| compound | space group | system | functional | remark | formation energy [eV per atom] | measured |
|---|---|---|---|---|---|---|
| ordered Mg0.5Cd0.5Te | P3m1, #156 | - | PBEsol | - | -0.60 | - |
| rock-salt InP | Fm-3m, #225 | - | r2SCAN | doubtful: it includes the strain energy of another functional's geometry | -0.11 | InP (sphalerite, F-43m): formation enthalpy = -22 kcal/mol, or -0.477 eV/atom (298 K) |
| ordered KTa0.5Nb0.5O3 | Fm-3m, #225 | - | r2SCAN | - | -2.89 | - |
| VMo2NbO8 | Pmmm, #47 | - | r2SCAN | doubtful | -2.35 | - |
| CaBe2Ge2 | P4/nmm, #129 | - | PBE+D3(BJ) | doubtful: it includes the strain energy of another functional's geometry | -0.29 | - |
| RuAuGe2 | Pmn2_1, #31 | - | PBEsol | - | -0.12 | - |
| ordered InAl0.5Ga0.5O3 | Cm, #8 | - | PBEsol | doubtful: it includes the strain energy of another functional's geometry | -2.08 | - |
| Ag2InSn | P21/m | - | r2SCAN | doubtful: it includes the strain energy of another functional's geometry | 0.08 | - |
| TiNbSi4 | Amm2 | - | PBEsol | - | -0.59 | - |
| Sn2SbBr | P-6m2, #187 | - | r2SCAN | - | -0.24 | - |
| CsRbAg2F6 | I422 | - | MS2 | doubtful: it includes the strain energy of another functional's geometry | -1.78 | - |
| BiSbTe3 | R3m, #160 | freestanding sheet, 1L nanosheet | r2SCAN+D3(BJ) | doubtful: it includes the strain energy of another functional's geometry | -0.13 | - |